formula, space group, functional, calculated band gap [eV]
Sr2MnO3, Pmn2_1, HSE06, 2.34
RbSrSi2NH6F22, P1, GW (G₀W₀@r²SCAN), 10.63
Mg2AuF6, P4_2/mnm, HSE06, 2.61
Zn3SiAs4, Pmna, r²SCAN+rVV10, 0.00